Computed values

With mBJ, we obtain for chalcopyrite-type zinc germanium diphosphide (biaxially strained by -3% in the (001) plane) a mean electron mass of 0.37 m_e.